DFT results

[r2SCAN] MnLiCl3 in P-1: largest atom-resolved magnetic moment = 4.43 Bohr magnetons, saturation magnetization = 0.28 T, energetic preference for ferromagnetism over the lowest-lying alternative ordering = -27 meV per magnetic atom